First-principles data

Compound, Functional, Result
CH3CH(CH2)NCHCNC(CH2)CH2 on Ni-terminated delta-Ni2Si(100) (axes b < a < c), rev-vdW-DF2, minimum adsorbate–surface C–Ni distance 1.90 Å; minimum adsorbate–surface N–Ni distance 1.95 Å; minimum adsorbate–surface N–Si distance 1.84 Å; maximum C-C bond length within the adsorbate 1.53 Å; length of the longest C-N bond within the adsorbed species 1.48 Å
CH3CCHC(ads) on Ni(111), rev-vdW-DF2, minimum adsorbate–surface C–Ni distance 1.82 Å; maximum C-C bond length within the adsorbate 1.51 Å; d(C–H) in the adsorbate 1.10 Å